4H-SiC [P63mc, #186], Ti–C complex (Ti_Si–C_i), 4H polytype, charge 0, on the Si site with 4 C at 1.88 to 1.89 Å and the C site with 4 Si at 1.89 Å by r2SCAN (remark: such values missed their lab check) => average change in silicon 2p binding energy from its perfect-crystal value for 2 atoms 2.9 Å from the defect center (initial-state approximation) 0.23 eV, average change in carbon 1s binding energy from its perfect-crystal value for 2 atoms 3.1 Å from the defect center (initial-state approximation) 0.03 eV, average change in silicon 2p binding energy from its perfect-crystal value for 2 atoms 3.6 Å from the defect center (initial-state approximation) -0.04 eV, initial-state chemical shift of the carbon 1s binding energy for one atom 3.7 Å from the centre of the defect, referenced to the perfect lattice 0.37 eV, initial-state chemical shift of the silicon 2p binding energy for one atom 3.9 Å from the centre of the defect, referenced to the perfect lattice -0.25 eV, initial-state chemical shift of the silicon 2p binding energy for one atom 4.4 Å from the centre of the defect, referenced to the perfect lattice 0.25 eV
a-InGaO (In:Ga = 1:2), O atom (bonded to 2 In and 1 Ga; 3.97 Å from the defect) at an O vacancy holding one H (charge -1; as H on metal; the missing O was bonded to 2 In and 2 Ga; nearest metals In at 1.8 Å, Ga at 2.0 Å, In at 2.1 Å, Ga at 2.5 Å and Ga at 3.7 Å) by r2SCAN (remark: such values missed their lab check; a learned potential made the glass; metals trap two of the electrons, and in HSE06 such forms are almost never as stable as charge +1) => electric quadrupole coupling constant C_Q of the O-17 nucleus 4.31 MHz, asymmetry η_Q of the quadrupole coupling tensor 0.68
a-In–Ga–Zn–O with cation ratio In:Ga:Zn = 2:1:1, In atom (bonded to 5 O; 3.47 Å from the defect) at interstitial H (charge -1; as H on metal; nearest metals In at 1.8 Å, Ga at 1.9 Å, Ga at 2.7 Å, Ga at 3.2 Å and In at 3.2 Å) by HSE06 on r2SCAN geometries (remark: such values missed their lab check, which had only other elements; a learned potential made the glass; the structure isn't a minimum in HSE06; usually not the lowest form at this charge; includes a lasting rearrangement of the glass) => nuclear quadrupole interaction constant C_Q(¹¹⁵In) -192 MHz
ZnTe, Sb-on-Zn substitution, net spin 0 μB at charge +1 and 1 μB at charge 0 by DD-r2SCAN (remark: such values missed their lab check) => vertical photoluminescence energy for electron capture at charge +1 0.32 eV, optical ionization energy (vertical) for electron detrapping from charge 0 1.78 eV, vertical emission energy for recombination of a valence band hole with the defect in charge state 0 0.71 eV, vertical optical transition energy for hole ionization at q = +1 2.17 eV
an O vacancy in amorphous Sn-Zn oxide (Sn:Zn = 2:1), mean over sites by DD-PBE0 + transition-state theory with r2SCAN prefactors (remark: a learned potential made the glass; not checked against measurements; only 4 of 12 sites gave a value; in r2SCAN it would probably ionise first at most sites; a larger cell would probably lower r2SCAN's barrier at most sites) => order of magnitude (log10) of the per-second rate of the vacancy's lowest-barrier move at 100 °C, charge state 0 -18.1, order of magnitude (log10) of the per-second rate of the vacancy's lowest-barrier move at 250 °C, charge state 0 -8.8, order of magnitude (log10) of the per-second rate of the vacancy's lowest-barrier move at 400 °C, charge state 0 -3.6
hydroxylated monoclinic HfO2(-111) surface (2.3 terminal OH/nm², 2.3 bridging OH/nm²), Br atom (in Br3Si; bonded to Si, and to Hf of the surface; one of 2 alike) of reacted SiBr4 (split into Br3Si (on Hf and O) and Br (on Hf)), coverage 0.76 per nm² by HSE06 ΔSCF on r2SCAN+rVV10 geometries (remark: not checked against measurements; other products may be lower) => Br 3d5/2 core-level shift (CLS) from the line of Br bound to Si in gas-phase SiBr4 -1.81 eV
clean TiN(100), C atom (in CH3; bonded to 3 H, and to Ti of the surface) of the adsorbed product of the step AlMe3 → AlMe2* + Me*, coverage 0.86 per nm² by r2SCAN+rVV10 (remark: the program warned about the relaxation's electronic state; the product may have lower forms) => length of the C–H bond 1.10 Å, C–Ti bond length to the surface 2.16 Å, height along the surface normal, measured from the adsorbate-free slab's topmost heavy atom 2.3 Å
solid Co(C19H29Si) (C19H29Si has SMILES CC1=C(C)C(C[Si]([c-]2cccc2)(C(C)C)C(C)C)=C1C), molecular crystal, space group P21/c, 4 formula units per primitive cell by rev-vdW-DF2 (remark: this method missed its lab check on differences between like compounds; this functional's sublimation energies depend on the pseudopotentials) => ΔE_sub (static, no vibrations) 118.9 kJ/mol, ΔH_sub(298 K) estimated as ΔE_static − 2RT 114.0 kJ/mol, E_coh (relative to isolated molecules at the in-crystal geometry) 121.5 kJ/mol, monomer relaxation energy E(optimized) − E(crystal geometry) -2.6 kJ/mol